Calculated properties

According to HSE06 on r2SCAN+rVV10 geometries, lutetium-doped GaN, hexagonal BN-like polymorph with planarity enforced, 50% cation-site doping (zero stress, one Ga<sub>24</sub>Lu<sub>24</sub>N<sub>48</sub> special quasirandom structure (SQS)) (remark: not checked against measurements) has an energy above the wurtzite phase of 138.2 meV per formula unit.
At the ωB97M-V/C-PCM//B3LYP-D4 level, the aqueous cleavage of the Si-H bond of Si(SiH3)3-H (a cluster model of silicon) by HF with H3O⁺ (direct mechanism with no adduct intermediate, 3 additional explicit waters, preformed etchant complex at 1 mol/L) (remark: this method missed its lab check; the change with temperature is unreliable) shows a per-bond log10 TST rate (rate in s⁻¹) for 1 M preassociated etchant at T = 80 °C of -7.7.